Computed values

We ran PBE0@PBE on Zr2HfO6 (space group Immm) and found that its theoretical minimum direct energy gap is 6.315 eV.